## LaPd₃S₄ (No. 223)
r²SCAN results
ρ_calc: 6.28 g cm⁻³
energy above the lowest-energy combination of other phases: -40 meV per atom
E_coh per atom: 4.63 eV per atom
D(E_F): 0.44 per eV per atom

## YCo₃Zn₂ (No. 191)
r²SCAN results
ρ_calc: 7.46 g cm⁻³
E_coh per atom: 3.71 eV per atom
D(E_F): 0.343 per eV per atom

## TaTc (No. 221)
r2SCAN+rVV10 results
ρ_calc: 14.64 g cm⁻³
energy above the lowest-energy combination of other phases: -182 meV per atom
E_coh per atom: 8.08 eV per atom
D(E_F): 0.21 per eV per atom

## Be₂AlF₇ (No. 139)
r²SCAN results
ρ_calc: 1.90 g cm⁻³
E_coh per atom: 5.27 eV per atom

## Sc₃Ni₃SbAs₂ (No. 189)
GGA-PBE results
ρ_calc: 6.58 g cm⁻³
energy above the lowest-energy combination of other phases: 59 meV per atom
E_coh per atom: 4.84 eV per atom
D(E_F): 0.29 per eV per atom

## quadruple perovskite CaMn₃V₄O₁₂
r²SCAN results
ρ_calc: 4.98 g cm⁻³
energy above the lowest-energy combination of other phases: -2 meV per atom
E_coh per atom: 5.80 eV per atom
D(E_F): 0.48 per eV per atom

## B₂H₆ (No. 12)
optB86b-vdW results
ρ_calc: 0.63 g cm⁻³
energy above the lowest-energy combination of other phases: 11 meV per atom
experiment: B2H6 (phase not stated): density 0.578 g/cm³ (90 K)

## Ni3Bi2S2 (F222)
r²SCAN results
ρ_calc: 8.45 g cm⁻³
energy above the lowest-energy combination of other phases: 55 meV per atom
E_coh per atom: 3.75 eV per atom
D(E_F): 0.33 per eV per atom
experiment: Ni3Bi2S2 (parkerite, Pmc21): density 8.4 g/cm³

## Lu₃Pt₄ (No. 148)
GGA-PBE results
ρ_calc: 15.66 g cm⁻³
energy above the lowest-energy combination of other phases: -15 meV per atom
E_coh per atom: 6.16 eV per atom
D(E_F): 0.36 per eV per atom

## GdCu₂MnO₆ (No. 12)
r²SCAN results
ρ_calc: 6.06 g cm⁻³
energy above the lowest-energy combination of other phases: 133 meV per atom
E_coh per atom: 4.98 eV per atom
D(E_F): 0.56 per eV per atom

## Bi₂O₃ (No. 62)
r²SCAN results
ρ_calc: 9.33 g cm⁻³
energy above the lowest-energy combination of other phases: 49 meV per atom
E_coh per atom: 3.85 eV per atom
experiment: Bi2O3 (P21/c): cohesive energy 1735.6 kJ/mol (298.15 K, enthalpy of atomisation at 298 K); Bi2O3 (α (bismite), P21/c): density 9.371 g/cm³ (298 K, X-ray density)

## Pb₃HgBr₆ (No. 11)
r2SCAN+rVV10 results
ρ_calc: 7.02 g cm⁻³
E_coh per atom: 2.81 eV per atom